gaseous VH(OEt)3 (name: triethoxohydridovanadium) was studied in ωB97M-V//ωB97X-D3(BJ), where its V 3d weight in the hole orbital created by vertical ionization equals 81 %, its O 2p weight in the hole orbital created by vertical ionization equals 12 %, its portion of the vertically ionised orbital falling outside the shells occupied in the free atoms equals 4 % and its root-mean-square (RMS) radius of the orbital from which the electron is removed in vertical ionization equals 1.1 angstrom. Within ωB97M-V//ωB97X-D3(BJ), gaseous VCl3(OSiMe3) (name: trichloro(trimethylsiloxo)vanadium) is found to have a V 3d weight in the hole orbital created by vertical ionization of 68 %, a Cl 3p weight in the hole orbital created by vertical ionization of 24 %, a portion of the vertically ionised orbital falling outside the shells occupied in the free atoms of 4 % and a root-mean-square (RMS) radius of the orbital from which the electron is removed in vertical ionization of 1.4 angstrom.